First-principles data

[r²SCAN] NiPd3In8 (Pm-3m, #221): mass density = 8.452 g cm⁻³, average nearest-neighbor distance = 2.707 Å, a-axis length = 6.339 Å, average distance from Pd to its 8 nearest neighbors = 2.764 Å, average distance from Ni to its 8 nearest neighbors = 2.688 Å
[r²SCAN] AlAsO4 (P2/c) (remark: doubtful): hole effective mass (harmonic mean over directions) = 1.727 m₀
[HSEsol] TiTaPtAl3 (Amm2, #38): volume per atom = 15.3 Å3/atom
[PBEsol] CaAl2C2 (P-3m1, #164): computed electronic band gap = 0.75 eV
[PBEsol+D3] PbHg2ZnTe4 (Pmm2, #25): formation enthalpy = -0.09 eV per atom
[GFN1-xTB (tight binding)] ordered Sn0.25Ge0.75 (P-4m2, #115), +3.38% shear strain between [110] and [001]: strain energy Es = 3.092 meV atom⁻¹, σ_shear = 1.087 GPa
[r²SCAN] ordered Al0.5Ga0.5P0.25As0.75 (Pmm2, #25): volume per atom = 22.2 Å3/atom
[r²SCAN] La2Cu2I (P-6m2, #187), on the lattice of La2Ni2I: average nearest-neighbor distance = 2.863 Å, average nearest-neighbor distance at the 3-coordinate Cu site = 2.381 Å
[HSE06] Al5As4Sb (I-4m2): computed smallest valence-to-conduction band gap at the same k-point = 1.850 eV
[r²SCAN] RhPtAl2 (Cmmm, #65): volume per atom = 13.8 Å3/atom
[PET-OMat-S (machine-learned potential)] ordered Sn0.4Ge0.6Se0.4Te0.2S0.4 (Cm, #8): formation enthalpy = -0.25 eV per atom
[HSE06] Pt5Ge (P-1, #2): electronic density of states near the Fermi level (within about 0.4 eV) = 0.570 states/eV per atom
[LDA] zinc metatitanate (P-1, #2), +2% biaxial strain in the (001) plane: computed electronic band gap = 3.06 eV; vs measured: unstrained ZnTiO3 (R-3): band gap = 3.06 eV
[LDA] MgLaAgP2 (P3m1, #156): Debye temperature (elastic) = 358.2 K
[r²SCAN] Pd2PtSn (P4/mmm, #123): volume per atom = 16.1 Å3/atom
[rVV10] Fe6Co4NiPt (C2/m, #12): net magnetic moment μ = 1.97 μ_B/atom